DFT results

Q: What does HSE06 on r2SCAN geometries give for an O atom (bonded to 2 In and 1 Ga; 3.04 Å from the defect) at interstitial H (charge -1; as H on metal; nearest metals Zn at 1.6 Å, Zn at 1.7 Å, In at 3.2 Å, In at 3.4 Å and Zn at 3.4 Å) in a-InGaZnO4 at a low density of 5.53 g/cm³ (remark: such values missed their lab check; a learned potential made the glass; usually not the lowest form at this charge)?
A: The ¹⁷O quadrupolar coupling constant C_Q is 5.44 MHz.